DFT results

indium gallium nitride InGa<sub>2</sub>N<sub>3</sub> (space group Imm2, orthorhombic), (100) biaxial strain, ε = +1%; PET-MAD-S 1.6 (machine-learned potential); energy relative to the unstrained cell 2.836 meV/atom; mean in-plane stress, positive in tension 3.549 GPa
Ti3InN (space group Pm-3m), +1% biaxial strain in the (001) plane; PET-OMat-S (machine-learned potential); energy relative to the unstrained cell 1.181 meV/atom; mean in-plane stress, positive in tension 1.301 GPa
RbMgH<sub>2</sub>F (space group P4/mmm, tetragonal), uniaxially strained by +1.5% along [110]; r2SCAN; energy relative to the unstrained cell 0.798 meV/atom; uniaxial stress, positive in tension 1.233 GPa
A15 V<sub>3</sub>Pt, uniaxially strained by +1.5% along [110]; CHGNet 0.3.0 (machine-learned potential); energy relative to the unstrained cell 0.064 meV/atom; uniaxial stress, positive in tension 0.012 GPa
CsKIn2Pb2 (space group P4mm), +1.12% shear strain between [100] and [001]; HSE06; energy relative to the unstrained cell 0.047 meV/atom; shear stress 0.046 GPa
scandium indium selenide ScInSe<sub>2</sub> (space group P6<sub>3</sub>/mmc, hexagonal), ε<sub>biax</sub> = +2% in the (0001) plane, all other strains zero; r²SCAN-L; energy relative to the unstrained cell 5.583 meV/atom; mean in-plane stress, positive in tension 2.051 GPa
BiSbOS<sub>2</sub> (space group P4/nmm, tetragonal), (001) biaxial strain, ε = +1.5%; rVV10; energy relative to the unstrained cell 5.134 meV/atom; mean in-plane stress, positive in tension 2.447 GPa
zinc-blende HgTe, uniaxially strained by +2% along [111]; optPBE-vdW; energy relative to the unstrained cell 1.890 meV/atom; uniaxial stress, positive in tension 0.847 GPa